Relaxed structures from a DFT study of the reaction N-TiBr3* + NH3 → N-TiBr2(NH2)* + HBr (co-reactant's ligand exchange; following N-H* + TiBr4 → N-TiBr3* + HBr; the grafted Ti is bonded to one N and two NH of the surface) on TiN(111), with a full layer of NH in the places of the next N

They can include metastable forms and reference structures, such as a clean host or a free molecule. Learned potentials proposed many of the starting structures, and made any amorphous part.

A slab (Br2H13N49O12Ti49), relaxed in r2SCAN+rVV10 with the first 48 atoms held:
125
Lattice="10.3475 0 0 -5.1737 8.9612 0 0 0 30" pbc="T T F"
O 1.725 0 6
O 6.898 0 6
O -0.862 1.494 6
O 4.312 1.494 6
O 1.725 2.987 6
O 6.898 2.987 6
O -0.862 4.481 6
O 4.312 4.481 6
O -3.449 5.974 6
O 1.725 5.974 6
O -0.862 7.468 6
O 4.312 7.468 6
Ti 3.449 0 6.95
Ti 8.623 0 6.95
Ti 0.862 1.494 6.95
Ti 6.036 1.494 6.95
Ti -1.725 2.987 6.95
Ti 3.449 2.987 6.95
Ti 0.862 4.481 6.95
Ti 6.036 4.481 6.95
Ti -1.725 5.974 6.95
Ti 3.449 5.974 6.95
Ti -4.312 7.468 6.95
Ti 0.862 7.468 6.95
N 0 0 8.17
N 5.174 0 8.17
N 2.587 1.494 8.17
N 7.761 1.494 8.17
N 0 2.987 8.17
N 5.174 2.987 8.17
N -2.587 4.481 8.17
N 2.587 4.481 8.17
N 0 5.974 8.17
N 5.174 5.974 8.17
N -2.587 7.468 8.17
N 2.587 7.468 8.17
Ti 1.725 0 9.389
Ti 6.898 0 9.389
Ti -0.862 1.494 9.389
Ti 4.312 1.494 9.389
Ti 1.725 2.987 9.389
Ti 6.898 2.987 9.389
Ti -0.862 4.481 9.389
Ti 4.312 4.481 9.389
Ti -3.449 5.974 9.389
Ti 1.725 5.974 9.389
Ti -0.862 7.468 9.389
Ti 4.312 7.468 9.389
N 3.449 0.007 10.614
N 8.624 -0.001 10.611
N 0.864 1.493 10.613
N 6.032 1.498 10.615
N 3.449 2.99 10.614
N 8.621 2.983 10.609
N 0.862 4.478 10.609
N 6.036 4.48 10.614
N -1.724 5.974 10.609
N 3.453 5.974 10.61
N -4.307 7.468 10.609
N 0.863 7.47 10.607
Ti 2.588 1.503 11.844
Ti 7.757 1.49 11.835
Ti -0.007 2.98 11.834
Ti 5.166 2.989 11.844
Ti -2.58 4.476 11.825
Ti 2.586 4.487 11.833
Ti 0.002 5.982 11.817
Ti 5.181 5.98 11.835
Ti -2.58 7.47 11.829
Ti 2.58 7.467 11.823
Ti -5.171 8.959 11.829
Ti 0.004 8.957 11.83
N 6.891 0.004 13.048
N -0.861 4.474 13.034
N 1.721 5.985 13.042
N -0.858 7.474 13.043
N 4.313 7.462 13.04
N 1.725 0 13.057
N 4.306 1.507 13.065
N 9.48 1.483 13.058
N 1.726 2.98 13.051
N 6.897 2.985 13.058
N 4.311 4.478 13.052
N -3.433 5.973 13.05
Ti 0.853 4.454 14.233
Ti -1.716 5.965 14.249
Ti 3.456 0.009 14.299
Ti 0.846 1.496 14.314
Ti 6.019 1.493 14.317
Ti 8.617 2.972 14.31
Ti 6.041 4.488 14.298
Ti 3.472 5.967 14.269
Ti -4.292 7.466 14.303
Ti 0.864 7.485 14.259
Ti 3.452 8.947 14.26
Ti 3.412 3.047 14.352
N 5.171 -0.001 15.347
N -0.018 2.974 15.335
N 5.198 5.981 15.319
N 2.575 1.501 15.362
N 7.753 1.474 15.354
N 5.17 3.002 15.363
N -2.569 4.484 15.351
N 2.551 4.532 15.392
N 0.083 5.942 15.419
N 2.56 7.412 15.419
N -2.56 7.459 15.351
N 5.166 8.942 15.355
H 0.093 3.19 16.334
H 5.06 6.004 16.338
H -0.467 6.082 16.277
H 2.802 7.809 16.332
H 2.599 1.464 16.376
H 7.767 1.471 16.37
H 5.156 3.039 16.378
H -2.586 4.511 16.367
H -2.546 7.447 16.368
H 0.035 8.797 16.359
H 5.154 8.915 16.371
Ti 1.782 5.658 16.75
N 1.165 4.194 17.827
H 1.685 3.326 17.877
Br 3.777 6.201 18.224
Br 0.31 7.268 18.261
H 0.713 4.372 18.716

A slab (Br2H13N49O12Ti49), relaxed in r2SCAN+rVV10 with the first 48 atoms held:
125
Lattice="10.3475 0 0 -5.1737 8.9612 0 0 0 30" pbc="T T F"
O 1.725 0 6
O 6.898 0 6
O -0.862 1.494 6
O 4.312 1.494 6
O 1.725 2.987 6
O 6.898 2.987 6
O -0.862 4.481 6
O 4.312 4.481 6
O -3.449 5.974 6
O 1.725 5.974 6
O -0.862 7.468 6
O 4.312 7.468 6
Ti 3.449 0 6.95
Ti 8.623 0 6.95
Ti 0.862 1.494 6.95
Ti 6.036 1.494 6.95
Ti -1.725 2.987 6.95
Ti 3.449 2.987 6.95
Ti 0.862 4.481 6.95
Ti 6.036 4.481 6.95
Ti -1.725 5.974 6.95
Ti 3.449 5.974 6.95
Ti -4.312 7.468 6.95
Ti 0.862 7.468 6.95
N 0 0 8.17
N 5.174 0 8.17
N 2.587 1.494 8.17
N 7.761 1.494 8.17
N 0 2.987 8.17
N 5.174 2.987 8.17
N -2.587 4.481 8.17
N 2.587 4.481 8.17
N 0 5.974 8.17
N 5.174 5.974 8.17
N -2.587 7.468 8.17
N 2.587 7.468 8.17
Ti 1.725 0 9.389
Ti 6.898 0 9.389
Ti -0.862 1.494 9.389
Ti 4.312 1.494 9.389
Ti 1.725 2.987 9.389
Ti 6.898 2.987 9.389
Ti -0.862 4.481 9.389
Ti 4.312 4.481 9.389
Ti -3.449 5.974 9.389
Ti 1.725 5.974 9.389
Ti -0.862 7.468 9.389
Ti 4.312 7.468 9.389
N 3.449 0.004 10.612
N 0.864 1.493 10.609
N 6.034 1.496 10.613
N -1.722 2.988 10.609
N 3.449 2.989 10.614
N 0.866 4.482 10.613
N 6.037 4.48 10.609
N -1.721 5.975 10.609
N 3.447 5.972 10.612
N 0.861 7.47 10.611
N 6.035 7.466 10.609
N 3.448 8.96 10.609
Ti 5.172 0.005 11.837
Ti 2.587 1.5 11.844
Ti 7.764 1.495 11.823
Ti 0.005 2.987 11.833
Ti 5.17 2.991 11.842
Ti -2.583 4.481 11.823
Ti 2.587 4.482 11.842
Ti 0.005 5.975 11.836
Ti 5.171 5.971 11.833
Ti -2.588 7.466 11.823
Ti 2.585 7.464 11.835
Ti 5.174 8.959 11.823
N 6.897 0.002 13.048
N 9.484 1.492 13.043
N 6.901 2.986 13.044
N -0.855 4.481 13.047
N -3.447 5.975 13.042
N -0.863 7.47 13.049
N 4.308 7.461 13.046
N -3.45 8.958 13.046
N 4.307 1.5 13.063
N 1.727 2.991 13.058
N 4.307 4.481 13.058
N 1.726 5.972 13.057
Ti 3.448 0.001 14.297
Ti 8.617 0.001 14.278
Ti 0.852 1.496 14.277
Ti 6.034 1.495 14.295
Ti -1.726 2.992 14.282
Ti 3.456 2.98 14.309
Ti 0.86 4.476 14.292
Ti 6.042 4.492 14.274
Ti -1.72 5.978 14.28
Ti 3.456 5.976 14.293
Ti -4.314 7.474 14.282
Ti 0.868 7.458 14.29
N 7.762 1.495 15.35
N -0.01 2.974 15.34
N 5.194 2.991 15.349
N -2.582 4.483 15.347
N -0.007 5.983 15.344
N 5.191 5.976 15.339
N 2.584 7.479 15.344
N 5.169 8.959 15.347
N 2.574 1.479 15.351
N -2.589 7.467 15.35
N 0.001 8.959 15.355
N 2.588 4.481 15.464
H 2.439 1.467 16.357
H 7.791 1.49 16.365
H -0.052 3.012 16.356
H 5.276 3.104 16.355
H -2.562 4.488 16.363
H -0.045 5.936 16.36
H 5.188 6.031 16.355
H -2.606 7.439 16.365
H 2.641 7.496 16.359
H 0.034 8.907 16.368
H 5.144 8.945 16.362
Ti 2.615 4.464 17.283
H 3.933 2.165 17.468
N 3.504 2.941 17.954
Br 0.452 4.434 18.415
Br 3.71 6.336 18.41
H 3.58 2.817 18.958
